Calculated properties

S diffusion along the coincidence interface of Rh(111) with bcc Ta(110), near-coincidence match 6:5, rotated through 19.5°, Ta layer strained in plane by -0.4% and -2.4% / PBEsol (remark: the same calculation in r2SCAN missed its lab check; an idealized interface) / excess energy of S on a substitutional site over the most favorable S configuration there: 0.00 eV
(2×1)-reconstructed Si(100) surface with each dimer atom capped by one Cl, surface Cl atom (with no bond; accepting an H bond from N; 1.0 Å below the adsorbate-free surface's top heavy atom) beside reacted tBuNH2 (bonded to the surface, from which Cl came loose), areal coverage of 0.85 per square nanometer / PBEsol ΔSCF on r²SCAN+rVV10 geometries (remark: other products may be lower) / binding energy E_b of the chlorine 2p3/2 level with respect to the vacuum level of the surface without adsorbates (calibrated to one measured line): 203.03 eV
Ta₄N₃ (space group I4/mmm, #139), Inᵢ, ordered-vacancy NaCl-type structure / RPBE on r²SCAN geometries (remark: not checked against measurements) / dissolution energy of In, referenced to bulk In: 8.66 eV
amorphous InGaZnO4, reaction Ga-O + CH3OH → Ga-OCH3 + H-O of one molecule with one Ga-O bond, at one 1.86 Å bond picked as typical, with the attacked Ga bonded to 5 O, and the leaving O to 2 Ga, 1 In and 1 Zn at angles of 91°, 100° and 158° to the bond / rev-vdW-DF2 on r²SCAN+rVV10 geometries (remark: barely checked against measurements; a learned potential made the glass; other bonds change too; probably about 0.2 eV too low, to judge by coupled cluster on molecules; the search is unsure in glasses with a metal; the attacked bond doesn't fully break) / activation energy relative to the molecule's lowest-energy state next to the bond: 0.92 eV
W(110) surface under thermal ALD of W with WF₆, NH₃ and H₂ supplied in turn, doses: 10 Pa for 2 s then 100 Pa for 10 s then 100 Pa for 10 s, with 5 s purges / a mean-field microkinetic model on RPBE//rev-vdW-DF2 (worse than guessing on published processes) (remark: this model missed its lab check; saturation is unsure, as dense layers rebuild the surface; self-limited growth) / net W gain per ALD cycle at a substrate temperature of 200 °C: 0.32 atoms/nm² / net W gain per ALD cycle at a substrate temperature of 300 °C: 1.6 atoms/nm² / net W gain per ALD cycle at a substrate temperature of 400 °C: 0.22 atoms/nm²
the fourth transition state in the aqueous cleavage of the Si-N bond of SiF3-NHCH3 (a cluster model of SiCN) by OH⁻, 3 further explicit waters, etchant at 1 mol/L, associative path; at this point: Si-N breaks / ωB97M-V/SMD//B3LYP-D4 / WBI(Si–N_leaving): 0.05 / charge of the central Si in Knizia's intrinsic atomic orbital scheme: 2.03 e / partial charge on the leaving nitrogen from intrinsic atomic orbital analysis: -0.69 e
AlN, Ti_Al, charge 0, spin 1/2, about Cs symmetry, nucleus: Ti with 4 N at 1.96 to 2.06 Å, part of the defect and with the most spin / r²SCAN on HSE06 geometries (remark: not checked against measurements) / ⁴⁷Ti quadrupolar coupling constant: 36.2 MHz
amorphous InGaO_x (In/Ga = 1/2), O atom (bonded to 1 In and 2 Ga at 1.90 to 2.18 Å), defect-free, melt-quenched sample 7 / r²SCAN (remark: such values missed their lab check; a learned potential made the glass) / ¹⁷O C_Q: -3.65 MHz / electric-field-gradient (EFG) asymmetry η: 0.57
hydrogen interstitial in the subsurface region of Mo(110), 1.8 H/nm², most stable site at a depth of 2.15–4.3 Å / BEEF-vdW on rescaled rev-vdW-DF2 geometries / absorption energy per H atom with respect to H₂ gas (negative when exothermic): 0.77 eV
Ru2Al3 (space group I4/mmm), Ta migration by the vacancy mechanism, on Al's site, paired with a vacancy of Al / RPBE on r²SCAN geometries (remark: not checked against measurements; a lower, disordered structure isn't counted; activation energies built on it missed their lab check) / activation energy for migration within the (001) plane: 1.34 eV / E_m (3D), upper bound: 3.62 eV / E_saddle,max (solute hops) − E_min (solute–vacancy pair): 1.34 eV
parallel bilayer of Bi2Se3 midway between AbCaB CaBcA and AbCaB AbCaB stacking, stacking listed bottom to top, anions in uppercase / rev-vdW-DF2 (remark: not checked against measurements; sensitive to the choice of valence shells) / energy relative to AbCaB CaBcA stacking: 48.84 meV per unit cell / spacing of the atomic planes bounding the van der Waals gap: 2.930 Å
amorphous multicomponent oxide with In, Ga and Zn cations in a mole ratio of 5:1:6, Zn atom (bonded to 4 O at 1.88 to 2.09 Å), defect-free, melt-quenched sample 6 / r²SCAN (remark: such values missed their lab check; a learned potential made the glass) / ⁶⁷Zn NMR quadrupolar coupling parameter C_Q: -25.9 MHz / electric-field-gradient (EFG) asymmetry η: 0.28
HfSiO₄ (space group I4₁/amd, #141), nearest-neighbor Si_Hf–B_Si pair, charge 0, spin 1/2, about C1 symmetry, nucleus: Si with 4 O at 1.57 to 1.67 Å, 3.25 Å from the atom with the most spin / HSE06 (remark: a lower, rearranged state exists; the isotropic part lacks core polarization) / isotropic ²⁹Si hyperfine parameter A_iso: 1.69 MHz / anisotropic ²⁹Si hyperfine constant b (A∥ = a + 2b): -0.42 MHz
wurtzite GaN (space group P63mc), Sn on Ga's site next to interstitial H, charge +1, spin 1/2, about Cs symmetry, nucleus: Sn with 3 N at 2.07 to 2.08 Å, part of the defect and with the most spin / PBEsol on HSE06 geometries (remark: this charge is never the stable one) / local spin population from Voronoi analysis: 0.353 electrons
bare (101̄0) facet of hexagonal wurtzite ZnO, C atom (in C5HF6O2; bonded to 3 F and C; one of 2 alike) of reacted hexafluoroacetylacetone (enol) (split into C5HF6O2 (on Zn) and H (on O)), areal coverage of 0.75 per square nanometer / r²SCAN ΔSCF on r²SCAN+rVV10 geometries (remark: not checked against measurements; other products may be lower) / core-level C 1s binding-energy shift relative to C bonded to 3 F and C in gaseous Hhfac, a mean over 2 such atoms: -1.51 eV / initial-state part of the C 1s shift (relative to C bonded to 3 F and C in gaseous Hhfac, a mean over 2 such atoms): -0.37 eV / final-state (screening) part of the C 1s shift (relative to C bonded to 3 F and C in gaseous Hhfac, a mean over 2 such atoms): -1.14 eV
the reaction Rh(cod)(Cp)* → Rh(Cp)* + cod* on Rh(111) precovered with 7.6 O per nm², 1.57 nm² cell, cod: 1,5-cyclooctadiene / rev-vdW-DF2 (remark: this method missed its lab check on clean surfaces' barriers; the layer has a lower arrangement that the search missed; the saddle has no imaginary mode on a rigid slab; the search may have missed a lower arrangement of the layer; DFT didn't follow the whole path; the clean surface's value is doubtful) / transition-state energy relative to that on the clean surface, both referenced to the gas phase: 0.38 eV
post-abstraction complex for Ga(C₂H₅)₃ + O → Ga(C₂H₄)(C₂H₅)₂ + OH (gas phase), spin multiplicity 3 / r²SCAN-D4//ωB97X-D3(BJ) (remark: not checked against measurements) / H(298 K) − ΣH(free reactants, 298 K): -266.8 kJ mol⁻¹
IrCl3 adsorbed on Ir(111) precovered with 15.5 Zn per nm², 1.03 nm² cell / rev-vdW-DF2 (remark: it may split as it lands) / q_Bader(ads): -1.21 e / adsorption-induced work function shift Δφ: 1.14 eV / highest harmonic vibrational frequency of the adsorbate: 326 cm^-1
transition state for Si diffusion into Nb(110), 1.6 silicon atoms per square nanometre, between its most stable site on the surface and its most stable site 2.15 to 4.3 Å down / rev-vdW-DF2 (remark: the saddle leads to a state with a displaced host atom) / largest shift in a host atom's position: 1.30 Å / strain energy in the host matrix: 5.08 eV
Al substituting for Si at the coincidence interface of C54 TiSi2(001) with bcc Ta(110), most stable site, one solute atom per 1.18 nm², matched at 6:15 surface cells, rotated by 10.7°, Ta strained by 1.6% and 0.2%, with a the shortest axis and c the longest / r²SCAN (remark: an idealized interface, with no sites tried inside the Ta) / distance from the Al solute to the nearest Si atom: 2.53 Å / distance from the Al solute to the nearest Ti atom: 2.78 Å / net atomic charge of the Al solute (Bader): 1.10 e / atomic volume of the Al solute (Voronoi): 15.4 Å³
cubic BN (F-43m) with Be on 1.56% of the B sites (1.3×10²¹ cm⁻³), periodic array of neutral dopants, at the undoped r2SCAN lattice, no spin-orbit coupling / LAK on r²SCAN geometries (remark: not checked against measurements) / Fermi level position below the valence band maximum: 0.188 eV / depth of E_F below the CB edge: 5.671 eV
ZrCl₄ adsorbed on a bare amorphous HfO₂ slab, non-dissociative adsorption, θ = 0.84 nm⁻² / ωB97M-V//r²SCAN+rVV10 (remark: not checked against measurements; partly dissociated, with a bond stretched by over 18%; one small patch, and a learned potential made the glass; at best metastable, as a reacted form is lower in r2SCAN+rVV10) / adsorbate binding energy E_b (more negative = stronger binding): -3.96 eV
initially bare β-Si3N4(10-10), then modified (added HF: 6.8 per nm²), recoil ejection of SiF2 from the surface, SiF₂ recoiling as a unit along the outward normal, bound to the surface by 2 Si–N bonds, its Si initially 2.26 Å below the uppermost atom, 1.32 nm² supercell at 0 K / RPBE on r²SCAN geometries (remark: not checked against measurements) / single-point removal energy of neutral SiF₂ with no geometry optimization: 6.95 eV
amorphous SiO₂ with an OH coverage of 4.1 nm⁻², etch step (*O)2Si(OH)2 + HF(g) + NH3(g) → (*O)SiF(OH)2 + *OH + NH3(g) (HF breaking the Si-O back bond, with NH3 as the proton's relay), site with one Si atom initially bonded to four O atoms (1.60, 1.63, 1.64, 1.64 Å), 1.45 nm² surface cell / ωB97M-V//r²SCAN+rVV10 (remark: not checked against measurements; one patch of a glass that a learned potential made; one site of one small amorphous model; the surface is metastable, as it has a lower form) / overall reaction energy, separated reactants to separated products: -0.53 eV / reaction energy ΔE = E(separated products) − E(separated reactants), best site found: -0.76 eV / energy of the adsorbed products relative to the separated reactants, before desorption: -1.20 eV
elementary step Zr(CH₃)Br₃* → ZrBr₃* + CH₃* on the Al-terminated D0₂₃-ZrAl₃(110) slab / harmonic transition-state theory on rev-vdW-DF2 (remark: this method missed its lab check on barriers; the saddle has no imaginary mode on a rigid slab) / 200 °C forward rate constant, log10(k/s⁻¹): 7.2 / 300 °C forward rate constant, log10(k/s⁻¹): 8.4 / 400 °C forward rate constant, log10(k/s⁻¹): 9.2 / log10 of the backward rate constant in site⁻¹ s⁻¹ at 300 °C and unit coverages: 10.8
initially adsorbate-free Ru(0001) slab with Cl added at an areal density of 5.3 nm⁻², recoil ejection of RuCl from the surface, kick along the outward normal to the group fragment of 1 Ru and 1 Cl as a whole with ligands that it shared with its neighbours, which has 9 Ru-Ru and 2 Cl-Ru bonds to the surface and whose Ru lies 1.96 Å below the highest atom, 0.76 nm² cell at 0 K / r²SCAN / mean d_Ru-Ru to the surface prior to the kick: 2.65 Å / mean d_Cl-Ru to the surface prior to the kick: 2.50 Å / Ru-Cl bond distance internal to the group, pre-kick: 2.49 Å / initial net Bader charge of the group: -0.35 e / pre-kick Bader charge of the kicked Ru: 0.11 e / average QTAIM charge of the Ru atoms directly bonded to it before the impulse: 0.09 e
InP (space group F4̄3m, #216), Be-on-In substitution at the P-core perfect 60° dislocation, Burgers vector 1/2⟨110⟩, line along ⟨110⟩, glide plane (111), core structure: glide set, with a 5/7 ring and a single period, one defect per 16.7 Å of line / HSE06 on r²SCAN geometries (remark: not checked against measurements) / most stable charge state at the dislocation core with the Fermi level 63% of the way up the gap: 1 e / equilibrium charge state q in the bulk for E_F = E_VBM + 63% of E_g: -1 e
ordered Hf₀.₅Zr₀.₅O₂ (space group Pc, #7), nearest-neighbor Hᵢ–W_Hf pair, polar orthorhombic phase, Hf and Zr in alternate (001) planes, charge -1, spin 1, about C1 symmetry, nucleus: O with 2 Zr at 2.01 to 2.14 Å, 1 W at 2.05 Å and 1 H at 2.30 Å, 2.05 Å from the atom with the most spin / PBEsol on HSE06 geometries / ¹⁷O Fermi contact term: -3.73 MHz / A_dip(¹⁷O) (A∥ = A_iso + 2A_dip): 3.30 MHz / local spin population from Voronoi analysis: 0.108 electrons
amorphous InZnO_x (In/Zn = 2/1), In atom (bonded to 5 O; 2.00 Å from the defect) at an O vacancy (charge +2; the missing O was bonded to 3 In; nearest metals In at 2.0 Å, In at 2.0 Å, In at 2.2 Å, In at 3.4 Å and In at 3.4 Å) / HSE06 on r²SCAN geometries (remark: such values missed their lab check, which had only other elements; a learned potential made the glass) / ¹¹⁵In nuclear quadrupole coupling constant (C_Q): -197 MHz
MoO₂Br₂(ads) → MoOBr₂(ads) + O(ads) on Si-terminated tetragonal MoSi₂(112), CH₃-precovered at 6.5 nm⁻², simulation cell of 1.24 nm² in the surface plane / harmonic transition-state theory on optB88-vdW//rev-vdW-DF2 (remark: the same calculation in rev-vdW-DF2 missed its lab check on clean surfaces' barriers; the surface itself rearranges; the layer rearranges into a higher form than its reference, and a lower one may exist; it may split as it lands; the layer has a lower arrangement that the search missed; the saddle has no imaginary mode on a rigid slab; may include a further rebuilding of the surface; may be too fast, as any rise to the separated fragments isn't counted) / 200 °C forward rate constant, log10(k/s⁻¹): 8.6 / 300 °C forward rate constant, log10(k/s⁻¹): 9.3 / 400 °C forward rate constant, log10(k/s⁻¹): 9.8
amorphous In-Ga-Zn oxide (In:Ga:Zn = 1:1:2), O atom (bonded to 1 In and 3 Zn at 1.94 to 2.15 Å), defect-free, quenched sample 8 / HSE06 on r²SCAN geometries (remark: such values missed their lab check; a learned potential made the glass) / ¹⁷O C_Q: 3.22 MHz
the reaction SiHCl3* → SiCl3* + H* on Sc/Si-terminated ScSi(010) (axes c < a < b) / optB88-vdW//rev-vdW-DF2 (remark: the same calculation in rev-vdW-DF2 missed its lab check; the path may rise further; it probably has a faster way to split; only an estimate, as no saddle converged; a reactant or product has no intact minimum; further bonds break past the saddle) / TS energy vs. gas-phase reactant: -3.02 eV